DFT results

| formula | case | method | remark | result |
|---|---|---|---|---|
| reaction Ru(PhEt)* + O* → Ru(cyclo[C(CH2CH2)CHCHCHCHCH])* + OH* on Ru(10-15) | PhEt: ethylbenzene | harmonic transition-state theory on r2SCAN+rVV10//rev-vdW-DF2 | the same calculation in rev-vdW-DF2 missed its lab check on barriers | log10 of the forward rate constant in s⁻¹ (200 °C, per site at unit coverages) -7.0; log10 of the forward rate constant in s⁻¹ (300 °C, per site at unit coverages) -3.6; log10 of the forward rate constant in s⁻¹ (400 °C, per site at unit coverages) -1.2; log10 of the backward rate constant in s⁻¹ (300 °C, per site at unit coverages) -2.9 |
| surface reaction SiHF2_ads → SiHF_ads + F_ads on single-crystal Mo(110) | - | harmonic transition-state theory on r2SCAN+rVV10//rev-vdW-DF2 | the same calculation in rev-vdW-DF2 missed its lab check on barriers | log10 of the forward rate constant in s⁻¹ (200 °C) 7.4; log10 of the forward rate constant in s⁻¹ (300 °C) 8.3; log10 of the forward rate constant in s⁻¹ (400 °C) 9.0; log10 of the backward rate constant in s⁻¹ (300 °C, per site at unit coverages) 6.0 |
| reaction Rh(C2H4)(Cp)* → Rh(Cp)* + C2H4* on Rh(211) | - | harmonic transition-state theory on optB88-vdW//rev-vdW-DF2 | the same calculation in rev-vdW-DF2 missed its lab check on barriers | log10 of the forward rate constant in s⁻¹ (200 °C) 10.8; log10 of the forward rate constant in s⁻¹ (300 °C) 11.3; log10 of the forward rate constant in s⁻¹ (400 °C) 11.6; log10 of the backward rate constant in s⁻¹ (300 °C, per site at unit coverages) 4.3 |